Q: What does r2SCAN-D4//ωB97X-D3(BJ) give for the gas-phase reaction MoCl4 + HCOOH → Mo(HCOO)Cl3 + HCl (remark: the same calculation in ωB97M-V missed its lab check on activation energies)?
A: The 298 K activation enthalpy for the triplet channel measured from the separated-reactant asymptote is 17.7 kJ/mol.

Q: What does r2SCAN-D4//ωB97X-D3(BJ) give for the gas-phase insertion SiH(N(CH3)2)3 + SiH2 → CH3N(CH3)Si(N(CH3)2)(SiH3)N(CH3)CH3 (remark: the same calculation in ωB97M-V missed its lab check on activation energies)?
A: The H(TS) − H(separated reactants) at 298 K on the singlet (S = 0) surface is -97.9 kJ/mol.

Task: estimate the r2SCAN-D4//ωB97M-V result for the gas-phase reaction BH2(iBu) → BH3 + Me2C=CH2 (remark: the same calculation in ωB97M-V missed its lab check; the saddle lies below the separated products).
Answer: Δ‡H at 298 K (one step) 44.1 kJ/mol

Task: estimate the PBE0-D3(BJ)//ωB97X-D3(BJ) result for the gas-phase reaction HfCpCl3 + HOSiH2OSiH2OH → Hf(OSiH2OSiH2OH)Cl3 + CpH (second reactant: a molecular model of a pair of neighbouring silanols; surface modeled: silica) (remark: not checked against measurements; a proton relay through the neighboring OH wasn't searched, and can be far lower; another of the model's groups binds in the highest saddle, which may lie too low).
Answer: H(TS) − H(separated reactants) at 298 K on the singlet (S = 0) surface 8.7 kJ/mol

Task: estimate the ωB97M-V//PBE0-D3(BJ) result for the gas-phase reaction SiH3(NEt2) + HF → SiH2F(NEt2) + H2 (remark: not checked against measurements; the barrier from the reactants' complex may be much higher).
Answer: Δ‡H (one step, 298 K, from separated reactants) 93.1 kJ/mol, Δ‡G (one step, 298 K, 1 bar, from separated reactants) 139 kJ/mol, Δ‡G (one step, 500 K, 1 bar, from separated reactants) 171 kJ/mol and Δ‡G (one step, 700 K, 1 bar, from separated reactants) 202 kJ/mol

Task: estimate the rev-vdW-DF2//PBE0-D3(BJ) result for the gas-phase reaction Al(C2H5)2(dmap) → AlH(C2H5)(dmap) + C2H4 (dmap: 1-dimethylamino-2-propoxide) (remark: the same calculation in ωB97M-V missed its lab check on main-group barriers).
Answer: one-step enthalpy of activation, 298 K 178.8 kJ/mol

Q: What does PW6B95-D3(BJ)//ωB97X-D3(BJ) give for the gas-phase addition MoO2Br2 + CH4 → Mo(CH3O)(OH)Br2 (remark: not checked against measurements)?
A: The H(TS) − H(separated reactants) at 298 K on the singlet (S = 0) surface is 325.8 kJ/mol.

Q: What does RPBE//PBE0-D3(BJ) give for the gas-phase reaction Al(CH3CH(CH2)CH3)2(acac) → Al(CH3C(O)CHC(CH2)O)(CH3CH(CH2)CH3) + CH3CH(CH3)CH3 (acac: acetylacetonate) (remark: the same calculation in ωB97M-V missed its lab check on main-group barriers)?
A: The one-step enthalpy of activation, 298 K is 215.8 kJ/mol.